DFT results

formula  symmetry  method  harmonic mean of the directional hole effective masses [m_e]
cubic HfO2  Fm-3m  LDA (VWN)  0.714